Calculated properties

crystal & symmetry & system & functional & magnetization M [Bohr magnetons per atom] & measured \\
\hline
L12 Fe3Pt & Pm-3m & - & PBEsol & 2.03 & saturation moment per atom = 2.24 μB (Cu3Au type, 0 K, ordered state) \\
MnPd3Ag4 & Immm & spin-polarized, FM & LAK & 0.59 & - \\